DFT results

crystal & symmetry & system & functional & electron affinity χ [eV] \\
\hline
CaNbO$_{4}$(110) & #2 & O termination above O and CaNb, from the bulk band edges & DFT (r2SCAN) & 2.9 \\
olivine Co$_{2}$SiO$_{4}$(100) & - & Co termination above 2 O, from the bulk band edges & r2SCAN+U & 2.5 \\
Cu$_{3}$Fe$_{4}$V$_{6}$O$_{24}$(01$\bar{1}$) & #1 & O termination above a half-occupied layer of Cu$_{2}$O$_{2}$ and VO, from the bulk band edges & r2SCAN+U & 5.7 \\
Pt2SnSe6 & C2/m & (20-1) surface, ending in Se over 2 Se, from the bulk band edges & r2SCAN+rVV10 & 4.8 \\